* clean GaN(10-10), neutral In atom on Ga's site, 1.32 nm² cell: ωB97M-V//r2SCAN+rVV10 (remark: r2SCAN+rVV10 missed its lab check) E(top layer) − E(layer 6) -0.18 eV, ΔE_seg from layer 6 to layer 2, negative when the atom prefers layer 2 0.06 eV, segregation energy from the sixth atomic layer to the third atomic layer, negative if favourable -0.11 eV, segregation energy from layer 6 to layer 4, negative if favorable -0.01 eV
* clean GaAs(110) surface, neutral Sb atom on As's site, 1.35 nm² supercell: ωB97M-V//r2SCAN+rVV10 (remark: r2SCAN+rVV10 missed its lab check) E(top layer) − E(layer 6) -0.34 eV, ΔE_seg from layer 6 to layer 2, negative when the atom prefers layer 2 -0.04 eV, segregation energy from the sixth atomic layer to the third atomic layer, negative if favourable -0.08 eV, segregation energy from layer 6 to layer 4, negative if favorable -0.01 eV
* clean AlN(10-10), neutral Be atom on Al's site, 1.23 nm² cell: rev-vdW-DF2//r2SCAN+rVV10 (remark: r2SCAN+rVV10 missed its lab check; a carrier lies partly on the slab's underside; may include the trapping of the dopant's carrier) E(top layer) − E(layer 6) -1.76 eV, segregation energy from the sixth atomic layer to the third atomic layer, negative if favourable -0.36 eV
* clean GaN(10-10), strained by +3.0% in its plane, neutral Si atom on Ga's site, 1.40 nm² cell: rev-vdW-DF2//r2SCAN+rVV10 (remark: r2SCAN+rVV10 missed its lab check; may include the trapping of the dopant's carrier) E(top layer) − E(layer 6) 0.17 eV, ΔE_seg from layer 6 to layer 2, negative when the atom prefers layer 2 -0.69 eV, segregation energy from the sixth atomic layer to the third atomic layer, negative if favourable 0.13 eV, segregation energy from layer 6 to layer 4, negative if favorable -0.19 eV